| Formula | System | Functional | Remark | Result |
|---|---|---|---|---|
| gas-phase reaction BH2(NEtMe) → BH2(NHMe) + C2H4 | - | ωB97M(2)//PBE0-D3(BJ) | not checked against measurements | ΔH_298K for the reaction 84.1 kJ mol⁻¹ |
| the gas-phase ligand exchange IrF6 + SiH2Cl2 → IrHF5 + SiHCl2F | - | PW6B95-D3(BJ)//ωB97X-D3(BJ) | not checked against measurements; strong spin-orbit coupling is left out | 298 K reaction enthalpy -154.2 kJ mol⁻¹ |
| gas-phase reaction Rh(cod)Cp → Rh(cyclo[CH2CH2CHCHCH2CHCHCH])Cp + H | cod: 1,5-cyclooctadiene | CCSD(T)//PBE0-D3(BJ) | not checked against measurements | ΔH_298K of reaction 374.4 kJ mol⁻¹ |
| gas-phase reaction BiH2(NHtBu) → BiH + tBuNH2 | - | r2SCAN-D4//PBE0-D3(BJ) | not checked against measurements; spin-orbit coupling is treated only roughly | ΔH_298K for the reaction -25.6 kJ mol⁻¹ |
| the gas-phase protolysis Rh(acac)(cod) + N2H4 → Rh(NH2NH)(cod) + Hacac | Hacac: acetylacetone (enol), acac: acetylacetonate, cod: 1,5-cyclooctadiene | r2SCAN-D4//ωB97X-D3(BJ) | the same calculation in ωB97M-V missed its lab check on transition metals' reaction enthalpies | 298 K reaction enthalpy 93.5 kJ mol⁻¹ |
| gas-phase reaction Al(CH3CH(CH2)CH3)2Br → Al(CH3CH(CH2)CH3)(CH3CHCH2)Br + CH3 | - | r2SCAN+rVV10//PBE0-D3(BJ) | not checked against measurements | ΔH_298K of reaction 285.6 kJ mol⁻¹ |
| gas-phase reaction H2O + SiH(OSiH3)3 → H2 + Si(OH)(OSiH3)3 | second reactant: a molecular model of a hydride; surface modeled: silica | r2SCAN-D4//ωB97X-D3(BJ) | not checked against measurements | 298 K reaction enthalpy -114.0 kJ mol⁻¹ |
| gas-phase reaction CH3CHNC(CH3)NC(CH2)CH3 → CH3CHNC(CH3)NH + CH2CCH2 | - | ωB97M-V//PBE0-D3(BJ) | not checked against measurements | ΔH_298K of reaction 133.9 kJ mol⁻¹ |
| the gas-phase reaction Al(NEtMe)3 + H2O → Al(NEtMe)2(OH) + HNEtMe | - | ωB97M(2)//PBE0-D3(BJ) | not checked against measurements | ΔH_298K for the reaction -53.8 kJ mol⁻¹ |
| gas-phase reaction SeEt2 + NH3 → SeEt(NH2) + C2H6 | - | ωB97M(2)//PBE0-D3(BJ) | not checked against measurements | ΔH_298K for the reaction 39.0 kJ mol⁻¹ |
| gas-phase reaction SiI3OH → SiI2OH + I | - | RPBE//PBE0-D3(BJ) | not checked against measurements | ΔH_298K of reaction 239.3 kJ mol⁻¹ |
| gas-phase reaction SiCl3(NEt2) → SiHCl3 + EtN=CHMe | - | CCSD(T)//PBE0-D3(BJ) | not checked against measurements | ΔH_298K for the reaction 147.9 kJ mol⁻¹ |
| the gas-phase reaction RuOF → RuO + F | - | ωB97M(2)//PBE0-D3(BJ) | not checked against measurements; a ground state's spin is unsure; spin-orbit coupling is treated only roughly | ΔH_298K of reaction 490.5 kJ mol⁻¹ |
| gas-phase reaction BaCp2 + H2O → BaCp(OH) + CpH | - | PBE0-D3(BJ) | not checked against measurements | ΔH_298K for the reaction 68.7 kJ mol⁻¹; ΔS(298 K, 1 bar) for the reaction 33 J/(mol K) |
| gas-phase reaction RuHF5 → RuF4 + HF | - | ωB97M-V//PBE0-D3(BJ) | not checked against measurements; a species has a lower, rearranged form | ΔH_298K for the reaction -240.1 kJ mol⁻¹; Gibbs free energy change of the reaction at 298 K and 1 bar -281 kJ mol⁻¹; Gibbs free energy change of the reaction at 500 K and 1 bar -309 kJ mol⁻¹; Gibbs free energy change of the reaction at 700 K and 1 bar -336 kJ mol⁻¹ |
| gas-phase reaction La(OEt)3 + H2O → La(OH)(OEt)2 + EtOH | - | ωB97M-V//PBE0-D3(BJ) | not checked against measurements | ΔH_298K for the reaction 4.9 kJ mol⁻¹; Gibbs free energy change of the reaction at 298 K and 1 bar -1 kJ mol⁻¹; Gibbs free energy change of the reaction at 500 K and 1 bar -7 kJ mol⁻¹; Gibbs free energy change of the reaction at 700 K and 1 bar -13 kJ mol⁻¹ |
| the gas-phase reaction Al(N(CH3)2)2(acac) → Al(CH3C(O)CHC(CH2)O)(N(CH3)2) + HN(CH3)2 | acac: acetylacetonate | optB88-vdW//PBE0-D3(BJ) | not checked against measurements | ΔH_298K of reaction 180.5 kJ mol⁻¹ |
| gas-phase reaction RhH(PF3)4 → Rh(PF3)4 + H | - | RPBE//PBE0-D3(BJ) | not checked against measurements | ΔH_298K of reaction 279.7 kJ mol⁻¹ |
| gas-phase reaction Sn(OEt)4 + HF → SnF(OEt)3 + EtOH | - | ωB97M-V//PBE0-D3(BJ) | not checked against measurements | ΔH_298K for the reaction -28.7 kJ mol⁻¹; Gibbs free energy change of the reaction at 298 K and 1 bar -42 kJ mol⁻¹; Gibbs free energy change of the reaction at 500 K and 1 bar -52 kJ mol⁻¹; Gibbs free energy change of the reaction at 700 K and 1 bar -63 kJ mol⁻¹ |
| gas-phase abstraction Rh(MeCp)(chd) + H → Rh(cyclo[C(CH2)CHCHCHCH])(chd) + H2 | chd: 1,3-cyclohexadiene | PW6B95-D3(BJ)//ωB97X-D3(BJ) | the same calculation in ωB97M-V missed its lab check on transition metals' reaction enthalpies | 298 K reaction enthalpy -57.9 kJ mol⁻¹ |
| gas-phase reaction Si(NHiPr)(NMe2)3 → SiH(NMe2)3 + HN=CMe2 | - | CCSD(T)//PBE0-D3(BJ) | not checked against measurements | ΔH_298K for the reaction 149.1 kJ mol⁻¹ |
| gas-phase reaction ZnH(OtBu) → ZnH(OH) + Me2C=CH2 | - | CCSD(T)//PBE0-D3(BJ) | not checked against measurements | ΔH_298K for the reaction 63.0 kJ mol⁻¹ |
| gas-phase reaction BHBr2 → BBr2 + H | - | ωB97M(2)//PBE0-D3(BJ) | not checked against measurements | ΔH_298K of reaction 435.6 kJ mol⁻¹ |
| the gas-phase silylation RuCl4 + SiH4 → Ru(SiH3)Cl3 + HCl | - | r2SCAN-D4//ωB97X-D3(BJ) | not checked against measurements; a ground state's spin is unsure; a species has a lower, rearranged form | 298 K reaction enthalpy -33.7 kJ mol⁻¹ |